Calculated properties

Calculations on a neutral Bi interstitial in AgCuBiO4 (Imma) (28-atom cell) with DFT-PBEsol yield an electronic density of states near the Fermi level (within about 0.4 eV) of 0.350 states/eV per atom, a total spin magnetic moment of the cell of 0.000 μB and a largest single-site spin moment (m<sub>max</sub>) of 0.000 μB.
Calculations on an ultrathin sheet of ZrSnS<sub>2</sub>Se<sub>2</sub> (at an in-plane biaxial strain of -0.5%) with DFT-PBEsol yield an electronic density of states near the Fermi level (within about 0.4 eV) of 0.172 states/eV per atom.
Calculations on the neutral Ca vacancy (V<sub>Ca</sub>) in cubic Ca-Au-Ag-In compound CaAuAgIn (F-43m) (cell size N<sub>atoms</sub> = 32) with DFT-PBEsol yield an electronic density of states near the Fermi level (within about 0.4 eV) of 0.401 states/eV per atom.
With DFT-r2SCAN, we obtain for Al substituting for Ni in TiRh2Ni (P4/mmm) (1 in 8) an electronic density of states near the Fermi level (within about 0.4 eV) of 0.796 states/eV per atom.
Calculations on cubic Sc-Zr-Ti-Co compound Sc<sub>4</sub>Zr<sub>3</sub>TiCo<sub>8</sub> (Pm-3m) with DFT-r2SCAN (remark: doubtful) yield an electronic density of states near the Fermi level (within about 0.4 eV) of 0.402 states/eV per atom, a spin polarization near the Fermi level of 48.44 %, a G<sub>VRH</sub> of 75.22 GPa, an E<sub>Hill</sub> of 187.2 GPa, a maximum phonon frequency at Γ (simulation cell) of 297.1 cm⁻¹ and a largest single-site spin moment (m<sub>max</sub>) of 1.283 μB.
With DFT-HSE06, we obtain for Fe4Co3NiB4 (Amm2) (remark: doubtful: the cell isn't fully relaxed) an electronic density of states near the Fermi level (within about 0.4 eV) of 0.295 states/eV per atom, a spin polarization near the Fermi level of -19.49 % and a largest single-site spin moment (m<sub>max</sub>) of 2.995 μB.
Calculations on a substitutional Co impurity at the Pd site (Co<sub>Pd</sub>) (site 1 of 3) in monoclinic Pd-Au-Cu compound Pd<sub>2</sub>Au<sub>3</sub>Cu (C2/m) (site fraction 1/12) with DFT-PBEsol yield an electronic density of states near the Fermi level (within about 0.4 eV) of 0.510 states/eV per atom and a spin polarization near the Fermi level of -23.08 %.
Calculations on V8GaC4 (P-1) with r2SCAN-L yield an electronic density of states near the Fermi level (within about 0.4 eV) of 0.692 states/eV per atom.
With r2SCAN+SOC, we obtain for monoclinic HfSnS<sub>2</sub>Te<sub>2</sub> (Cm) an electronic density of states near the Fermi level (within about 0.4 eV) of 0.264 states/eV per atom.
With DFT-r2SCAN, we obtain for neutral Hf on the Sb site (Hf<sub>Sb</sub>) in hexagonal Hf<sub>5</sub>CuSb<sub>3</sub> (hafnium copper antimonide) (P6<sub>3</sub>/mcm) (cell size N<sub>atoms</sub> = 36) an electronic density of states near the Fermi level (within about 0.4 eV) of 0.571 states/eV per atom.
With DFT-PBEsol, we obtain for hexagonal Mg<sub>9</sub>Si<sub>5</sub> (magnesium silicide) (P6<sub>3</sub>/m) an electronic density of states near the Fermi level (within about 0.4 eV) of 0.130 states/eV per atom.
With DFT-PBEsol, we obtain for the neutral O vacancy (V<sub>O</sub>) in cubic Sc<sub>3</sub>SnO (scandium tin oxide) (Pm-3m) (cell size N<sub>atoms</sub> = 35) an electronic density of states near the Fermi level (within about 0.4 eV) of 0.907 states/eV per atom.
Calculations on a neutral C vacancy (site 1 of 5) in Hf2Zr2MoC5 (R3m) (30-atom cell) with rev-vdW-DF2 yield an electronic density of states near the Fermi level (within about 0.4 eV) of 0.274 states/eV per atom.
Calculations on a Pd substitutional on Pt (Pd_Pt) in TaMoRu3Pt3 (P-6m2, no. 187) (1 out of 9) with DFT-HSE06 yield an electronic density of states near the Fermi level (within about 0.4 eV) of 0.461 states/eV per atom.
Calculations on a substitutional Hf impurity at the Zr site (Hf<sub>Zr</sub>) in hexagonal Zr<sub>2</sub>S (zirconium sulfide) (P6<sub>3</sub>/mmc) (site fraction 1/16) with DFT-PBEsol yield an electronic density of states near the Fermi level (within about 0.4 eV) of 0.591 states/eV per atom.
Calculations on rhombohedral Sr-Ca-Pt-Pd compound SrCa<sub>3</sub>Pt<sub>2</sub>Pd (R3m) with DFT-r2SCAN yield an electronic density of states near the Fermi level (within about 0.4 eV) of 0.302 states/eV per atom, a G<sub>VRH</sub> of 23.72 GPa, an E<sub>Hill</sub> of 61.71 GPa, an enthalpy of mixing ΔH<sub>mix</sub> from the R-3m end members Ca<sub>4</sub>Pt<sub>2</sub>Pd and Sr<sub>4</sub>Pt<sub>2</sub>Pd of 4.080 meV/atom, a Voigt-Reuss-Hill Poisson ratio ν<sub>VRH</sub> of 0.301 and a longitudinal wave velocity of the polycrystalline aggregate of 3.530 km/s.
Calculations on the neutral Sc vacancy (V<sub>Sc</sub>) (site 2 of 2) in hexagonal Sc<sub>2</sub>S (scandium sulfide) (P6<sub>3</sub>mc) (cell size N<sub>atoms</sub> = 24) with DFT-HSE06 yield an electronic density of states near the Fermi level (within about 0.4 eV) of 0.656 states/eV per atom.
Calculations on hexagonal Zr<sub>4</sub>InN<sub>3</sub> (zirconium indium nitride) (P6<sub>3</sub>/mmc) with DFT-r2SCAN yield an electronic density of states near the Fermi level (within about 0.4 eV) of 0.271 states/eV per atom.
Calculations on orthorhombic Zr<sub>3</sub>MoSi<sub>2</sub> (zirconium molybdenum silicide) (Pmc2<sub>1</sub>) with HISS yield an electronic density of states near the Fermi level (within about 0.4 eV) of 0.478 states/eV per atom.
With DFT-r2SCAN, we obtain for a neutral Al vacancy (next to 4 Co and 4 Ni) in Co2NiAl3 (P4/mmm) (24-atom cell) an electronic density of states near the Fermi level (within about 0.4 eV) of 0.447 states/eV per atom.
Calculations on a substitutional Ni impurity at the Zn site (Ni<sub>Zn</sub>) in hexagonal Nb-Zn-Al compound Nb<sub>2</sub>ZnAl<sub>3</sub> (P6<sub>3</sub>/mmc) (site fraction 1/6) with DFT-r2SCAN yield an electronic density of states near the Fermi level (within about 0.4 eV) of 0.321 states/eV per atom.
Calculations on orthorhombic Ti<sub>2</sub>RuFe<sub>2</sub>IrZnGa (I2<sub>1</sub>2<sub>1</sub>2<sub>1</sub>) with DFT-PBEsol yield an electronic density of states near the Fermi level (within about 0.4 eV) of 0.863 states/eV per atom, a spin polarization near the Fermi level of -52.67 %, a largest single-site spin moment (m<sub>max</sub>) of 1.149 μB and an enthalpy of mixing ΔH<sub>mix</sub> from the P-4m2 end members Ti<sub>2</sub>RuFe<sub>2</sub>IrGa<sub>2</sub> and Ti<sub>2</sub>RuFe<sub>2</sub>IrZn<sub>2</sub> of 5.989 meV/atom.
With DFT-HSE06, we obtain for the neutral Mg vacancy (V<sub>Mg</sub>) in cubic MgCo<sub>6</sub>GaC<sub>2</sub> (magnesium cobalt gallium carbide) (Fm-3m) (cell size N<sub>atoms</sub> = 40) an electronic density of states near the Fermi level (within about 0.4 eV) of 0.234 states/eV per atom, a spin polarization near the Fermi level of 12.95 %, a total spin magnetic moment of the cell of 34.03 μB and a largest single-site spin moment (m<sub>max</sub>) of 1.628 μB.
Calculations on a substitutional Hf impurity at the Ti site (Hf<sub>Ti</sub>) in hexagonal Ti-Rh-In compound Ti<sub>3</sub>Rh<sub>2</sub>In<sub>3</sub> (P-62m) (site fraction 1/9) with DFT-r2SCAN yield an electronic density of states near the Fermi level (within about 0.4 eV) of 0.563 states/eV per atom.